Calculated properties

InAlN2 (R-3m), at 3 GPa by r2SCAN → volume 10 Å³ per atom
Cd₂Mg₂SeTe₃ (Amm2) by PET-MAD-S 1.6 (machine-learned potential) → formation energy -0.9 eV per atom
CaBaTe₂ (R3m) by RS-DDH → calculated smallest direct gap 2.957 eV
chromium hexafluoride (R-3) by LDA (remark: without LO-TO splitting) → highest zone-center phonon frequency 713 cm⁻¹